{"compound": "HfTaNb2C4", "space_group": "R3m", "method": "HSE", "average DOS within approximately ±0.2 eV of the Fermi level [states/eV per atom]": 0.248}
{"compound": "Al3PAs2", "space_group": "Imm2", "system": "(010) surface plane, t_film = 11.9 Å", "method": "r²SCAN", "avg. NN distance r_NN [Å]": 2.388, "film thickness (nucleus to nucleus) [Å]": 10.34, "minimum distance between any two atoms [Å]": 2.338}
{"compound": "CoCuSn2", "space_group": "P-6m2", "system": "neutral point defect Sn_Cu, 32-atom simulation cell", "method": "r²SCAN", "average DOS within approximately ±0.4 eV of the Fermi level [states/eV per atom]": 0.665}
{"compound": "Cs2Rb2Na4SeS3", "space_group": "I4mm", "method": "MACE-MPA-0 (machine-learned potential)", "polycrystalline transverse sound velocity [km/s]": 1.895, "Debye characteristic temperature from elastic data [K]": 200.5}
{"compound": "tavorite LiNiSO4F", "method": "mBJ", "theoretical largest gap near E_F [eV]": 5.881, "theoretical E_LUMO − E_HOMO [eV]": 5.881}
{"compound": "Ga5AlP3As3", "space_group": "P3m1", "method": "r²SCAN", "theoretical largest gap near E_F [eV]": 1.369, "theoretical E_LUMO − E_HOMO [eV]": 1.369}
{"compound": "Ba2ScSnO6", "space_group": "Fm-3m", "system": "neutral point defect V_Ba, 30-atom host supercell, chemical potentials taken from the elemental phases", "method": "HSE", "remark": "doubtful: it includes the strain energy of another functional's geometry", "energy of formation [eV]": 11.19}
{"compound": "Ni4Cu", "space_group": "I4/m", "system": "(110) surface plane, t_film = 7.8 Å", "method": "GGA-PBEsol", "net magnetization [Bohr magnetons per atom]": 0.48}
{"compound": "Co2Ni2Cu3", "space_group": "R-3m", "method": "PBEsol+DMFT", "max. long-lived d moment (PM state) [Bohr magnetons]": 0.975, "largest unscreened (instantaneous) d-shell local moment [Bohr magnetons]": 1.651, "quasiparticle mass enhancement": 2.437}
{"compound": "CuBSe2", "space_group": "C2/m", "system": "I substituting for Se (3-fold site), 1 in 16", "method": "r²SCAN", "average DOS within approximately ±0.4 eV of the Fermi level [states/eV per atom]": 0.253}
{"compound": "NiAgF2", "space_group": "R-3m", "method": "AM05", "remark": "doubtful", "average DOS within approximately ±0.2 eV of the Fermi level [states/eV per atom]": 0.483, "spin polarization around the Fermi energy [%]": -85.01}
{"compound": "ScZrInGa", "space_group": "P4mm", "system": "(110) surface plane, t_film = 4.3 Å", "method": "r²SCAN", "avg. NN distance r_NN [Å]": 2.931, "film thickness (nucleus to nucleus) [Å]": 2.445, "minimum distance between any two atoms [Å]": 2.851}
{"compound": "germanium diselenide", "space_group": "I-42d", "system": "point defect Zn_Ge, 1 out of 10", "method": "r²SCAN", "total magnetization of the cell [Bohr magnetons]": 1.926, "largest local magnetic moment (spin contribution) [Bohr magnetons]": 0.196}
{"compound": "LaAu2ZnAl", "space_group": "I-4m2", "system": "(100) surface plane, t_film = 4.2 Å", "method": "GGA-PBEsol", "average DOS within approximately ±0.2 eV of the Fermi level [states/eV per atom]": 1.184}
{"compound": "Rh3PtTe8", "space_group": "C2/m", "system": "neutral Rh-on-Te antisite (site 1 of 3), 36-atom cell", "method": "GGA-PBEsol", "average DOS within approximately ±0.4 eV of the Fermi level [states/eV per atom]": 0.551}
{"compound": "HfZr2Ru3", "space_group": "P4/mmm", "system": "W substituting for Hf, 1 in 4", "method": "r²SCAN-L", "average DOS within approximately ±0.4 eV of the Fermi level [states/eV per atom]": 0.564}